AgPd₂Sr₂ (space group Immm, no. 71) by isotropic Eliashberg theory in PBEsol -> isotropic Eliashberg Tc 0.0 K